1. rhombohedral Ga₂O₃(0001)/rhombohedral ZnGeO₃(0001) interface: r²SCAN+rVV10 work of separation (WoS) 2.09 J/m², shortest nearest-neighbour distance across the interface 2.14 Å, dipole potential step across the interface 0.608 eV